IrRuMo3W3 [R3, rhombohedral], substitutional Cu impurity at the Ir site (Cu_Ir), 1 in 4
functional: DFT-HSE06
remark: doubtful: it includes the strain energy of another functional's geometry
substitution energy: 1.42 eV

Pd6Sc3LuY2 [Immm, orthorhombic]
functional: DFT-HSE06
computed band gap: 0.00 eV